Computed values

| formula | symmetry | system | functional | remark | result | measured |
|---|---|---|---|---|---|---|
| ordered Rb$_{0.5}$Li$_{0.5}$Br | Immm, orthorhombic | at 6 GPa | r2SCAN+D3(BJ)-ATM | - | lowest ω$_{opt}$(Γ) (< 0 if imaginary) 55.47 cm^-1; mean high-frequency relative permittivity 2.943; orientationally averaged refractive index in the long-wavelength limit 1.716 | - |
| HfZr$_2$Ti$_3$Nb$_3$Pd$_3$ | Cmm2, orthorhombic | - | r²SCAN | - | enthalpy of formation -0.33 eV/atom | - |
| In$_2$GaN$_3$ | P3m1, trigonal | - | r²SCAN | - | calculated energy gap 0.25 eV | - |
| ordered BaTeSe$_{1.5}$S$_{0.5}$ | Fmm2, orthorhombic | - | r²SCAN | - | electronic density of states near the Fermi level (within about 0.4 eV) 0.176 states/eV per atom; Γ-point frequency of the computational cell's topmost phonon branch 188.9 cm^-1 | - |
| ZrSnS$_2$Se$_2$ | P$\bar{3}$m1, trigonal | - | r2SCAN+rVV10 | - | lowest ω$_{opt}$(Γ) (< 0 if imaginary) 26.62 cm^-1 | - |
| AgIn$_3$P$_2$Te$_2$ | P$\bar{4}$m2, tetragonal | - | GAM | - | V/N 31.5 Å^3/atom | - |
| ordered Mg$_{0.5}$Zn$_{0.5}$Se | P3m1, trigonal | ε_[0001] = -1%, uniaxial | MACE-MPA-0 (machine-learned potential) | - | strain energy E$_s$ 0.566 meV per atom; axial stress under uniaxial loading (tensile positive) -0.703 GPa | - |
| LiYS$_2$ | P$\bar{3}$m1, trigonal | - | MS2 | - | V/N 20.5 Å^3/atom | - |
| Ti$_5$Pd | Cmmm, orthorhombic | - | BEEF-vdW | - | electronic density of states near the Fermi level (within about 0.2 eV) 1.465 states/eV per atom | - |
| NiSn | P6$_3$/mmc, hexagonal | - | r²SCAN | - | bulk resistivity × MFP, basal plane 7.030 10⁻¹⁶ Ω m²; (ρλ)_c 14.16 10⁻¹⁶ Ω m² | - |
| VAu3 | P4/nmm | - | AM05 | - | calculated energy gap 0.00 eV | - |
| CaAgZn$_2$ | R3m, rhombohedral | - | GGA-PBEsol | - | incompressibility 45 GPa | - |
| PtZnAg2 | P4mm | - | MACE-MPA-0 (machine-learned potential) | - | VRH shear modulus G 34.17 GPa; E$_{VRH}$ 92.18 GPa; elastic stiffness c11 158.9 GPa; elastic stiffness c12 64.20 GPa; elastic stiffness c13 91.56 GPa; elastic stiffness c33 109.1 GPa | - |
| WO$_3$ | Pm$\bar{3}$m, cubic | sheared by +6.75% between the [001] and [110] axes | r²SCAN | without LO-TO splitting | highest phonon wavenumber at q = 0 (without LO–TO splitting) 621 cm^-1 | - |
| Sr$_2$ZrSnO$_6$ | C2/m, monoclinic | - | GGA-PBEsol | - | V/N 13.5 Å^3/atom | - |
| CoAl$_7$ | Fm$\bar{3}$m, cubic | - | DFT-LDA | - | V/N 14.4 Å^3/atom | - |
| NaN3 | R-3m | - | r2SCAN+D3(BJ) | doubtful: it includes the strain energy of another functional's geometry | enthalpy of formation -0.16 eV/atom | formation enthalpy 22 kJ/mol (298 K) |
| MnBeZn2O4 | I-42m | - | r2SCAN+rVV10 | - | electron band mass 0.27 m_e | - |
| ordered Mg$_{0.25}$Cd$_{0.5}$Zn$_{0.25}$S | Pm, monoclinic | - | PBE0-1/3 | - | incompressibility 65 GPa | - |
| BaZnO$_2$ | R$\bar{3}$m, rhombohedral | at 2 GPa | GGA-PBEsol | - | a-axis length 4.001 Å; lattice parameter c 18.11 Å; density 4.655 g/cm³; nearest-neighbor distance averaged over all atoms 1.967 Å; shortest bond length from O to its first coordination sphere 1.743 Å; longest O–X distance (X = first-shell neighbor) 1.743 Å | - |
| Ba2Ta2Se2OF2 | I4/mmm | - | r²SCAN | - | calculated energy gap 0.00 eV | - |
| Mg$_2$CdZn$_3$O$_6$ | P3m1, trigonal | +1.6% (10$\bar{1}$0) biaxial strain | GGA-PBEsol | doubtful | static k value 23.3 | - |
| Li$_2$SnPbBr$_6$ | Pm, monoclinic | - | GAM | - | electron band mass 0.57 m_e | - |
| P$_2$Te$_2$S | R$\bar{3}$m, rhombohedral | - | rVV10 | - | enthalpy of formation 0.10 eV/atom | - |